- Pb3Cd3SSe5 (P3m1): TPSS conduction-band effective mass 0.21 m_0
- Au2 Ga1 Zn1 (P6₃/mmc): GGA-PBEsol atomic volume 17.3 Å^3/atom